Calculated properties

Calculations on breakdown of CH2CNC already adsorbed on ruthenium (0001) into CH2C* and CN* with r2SCAN+rVV10//rev-vdW-DF2 (remark: the same calculation in rev-vdW-DF2 missed its lab check) yield an activation barrier from the adsorbed reactant of 0.46 eV.